First-principles data

| Crystal | Symmetry | Case | Functional | Remark | Result |
|---|---|---|---|---|---|
| cubic Laves phase ZrCo2 | - | +1.5% biaxial strain parallel to (001) | MACE-MPA-0 (machine-learned potential) | - | strain energy 3.112 meV/atom; average in-plane stress (tensile positive) 2.299 GPa |
| CuAlGaTe4 | P222 | - | SevenNet-0 (machine-learned potential) | - | Hill-averaged shear modulus G_H 9.21 GPa; VRH-averaged elastic modulus E 25.15 GPa; polycrystalline Poisson's ratio ν (Hill average) 0.365; isotropic aggregate V_P 2.876 km/s; transverse elastic wave velocity in the polycrystal 1.326 km/s; Debye temperature from elastic constants 142.6 K |
| α-N | Pa-3 | starting from the P213 structure | rev-vdW-DF2 | - | energy relative to the R-3c phase -1.17 meV/atom |
| Ba8LaYO10 | P4 | - | optPBE-vdW | - | calculated bandgap 0.00 eV |
| stannite Cu2CdSiTe4 | I-42m | -2.4% biaxial strain in the (110) plane | PET-OMat-S (machine-learned potential) | - | average volume per atom 27.9 A^3/atom |
| Sc3InGa2N6 | Amm2 | - | r2SCAN | doubtful | electron effective mass m* 0.38 mₑ |
| ordered Cd0.25Zn0.75O | Cm | - | SevenNet-0+D3(BJ) (machine-learned potential) | - | compression modulus 128 GPa |
| CaMg6Lu | P-6m2 | - | PBEsol | - | elastic tensor component C33 81.02 GPa; elastic tensor component C44 20.55 GPa; polycrystalline Poisson's ratio ν (Hill average) 0.312; isotropic aggregate V_P 4.371 km/s; transverse elastic wave velocity in the polycrystal 2.283 km/s; Debye temperature from elastic constants 260.6 K |
| PbNb6S16 | Amm2 | at 1 GPa | HSE06 | - | average volume per atom 22.3 A^3/atom |
| ordered Mg6ZnIn1.5Ga0.5 | P-6 | +1% biaxial strain parallel to (10-10) | PET-OMat-S (machine-learned potential) | - | average volume per atom 21.7 A^3/atom |
| SnPtS4 | P3m1 | -1% biaxial strain in the (0001) plane | rev-vdW-DF2 | - | calculated bandgap 0.74 eV |
| TiIn7 | Fm-3m | - | HSEsol | without LO-TO splitting | highest-frequency Γ mode without LO–TO splitting 146 cm⁻¹ |
| PtNi5Si6 | Pmm2 | - | r2SCAN | - | lowest optical phonon frequency at Γ (imaginary shown as negative) 76.95 cm⁻¹ |
| ordered Sc0.6Ga0.4N | I-4m2 | - | SevenNet-l3i5 (machine-learned potential) | - | ΔH_f -1.15 eV atom⁻¹ |
| Y2AuPt3 | P4mm | - | PBEsol | - | lowest optical phonon frequency at Γ (imaginary shown as negative) 36.19 cm⁻¹ |
| Sr3V2O8 | C2 | - | PBEsol | - | ΔH_f -2.96 eV atom⁻¹ |